DFT results

crystal  space group  system  functional  remark  defect formation enthalpy ΔH_f [eV]
IrNi3Ge2  Pmc21  neutral Ni vacancy (4-fold site), 24-atom cell, from the pure elements  SevenNet-0 (machine-learned potential)  -  0.55
La2Rh3Ge  R-3m, No. 166  neutral Ge vacancy, 24-atom cell, μ_i = μ_i(pure element)  r2SCAN+D3(BJ)  -  3.09
Ga7P6As  R3, No. 146  neutral Ga vacancy (site 2 of 3), 28-atom cell, μ_i = μ_i(pure element)  HSE06  doubtful: it includes the strain energy of another functional's geometry  5.26
Sn3PtS6Se2  P3m1, No. 156  neutral S on the Se site (next to 3 Pt), 36-atom cell, μ_i = μ_i(pure element)  HSE06+D3(BJ)  doubtful: it includes the strain energy of another functional's geometry  -0.04